Simulation summary

vacancy-ordered double perovskite rubidium hexabromoplatinate, on the lattice of K2PtBr6 by GGA-PBE => electron band mass 0.51 m_0
tetragonal stannous oxide, -3% biaxial strain in the (001) plane by PBE+D3(BJ) => relative change in the (001) interplanar spacing 1.458 %
InN in F-43m, -1.5% uniaxial strain along [110] by WC => calculated band gap 0.00 eV [experiment: unstrained InN (zincblende, F-43m): band gap = 0.61 eV (direct)]
BaSnZr2O6 in Amm2 by HSE => calculated band gap 4.35 eV
Cu3Bi3Sn2 in P4mm, on the lattice of Cu3In3Sn2 by GGA-PBE (remark: doubtful) => average DOS within approximately ±0.2 eV of the Fermi level 0.485 states/eV per atom
rhodochrosite (manganese(II) carbonate), spins ferromagnetic by GGA-PBE => maximum spin magnetic moment on a single atom 4.429 μB [experiment: MnCO3 (calcite, R-3c): ordered moment = 5 μB (for Mn)]
Sn3SeTe2 in C2/m, +0.8% uniaxial strain along [010] by r²SCAN => unit-cell edge length a 7.643 Å, lattice parameter b 13.40 Å, unit cell dimension c 7.644 Å, mass density 6.227 g/cc, ⟨d_NN⟩ 3.076 Å, shortest Sn–X distance (X in the first shell) 3.027 Å
ordered Mg0.75Zn0.25O in Imm2, -2% uniaxial strain along [100] by GGA-PBE => directionally averaged hole effective mass (harmonic mean) 2.040 m_0, E_strain 1.521 meV per atom, stress along the uniaxial loading direction (positive for tension) -2.060 GPa
W2Ta2S5Se3 in P3m1 by PBE+D3(BJ) => formation enthalpy -0.92 eV per atom
PtAu in R-3m by SCAN => average DOS within approximately ±0.2 eV of the Fermi level 0.587 states/eV per atom, avg. Fermi velocity v_F 6.598 10⁵ m/s
Bi2Te3 (bismuth(III) telluride) in R-3m, +2.4% biaxial strain in the (0001) plane by MACE-MPA-0+D3(BJ) (machine-learned potential) => E_strain 6.283 meV per atom, mean in-plane normal stress in the tension-positive convention 1.177 GPa
AsAl3B2N6 in P3m1, at 6 GPa by rev-vdW-DF2 => volume per atom 9.2 Å³/atom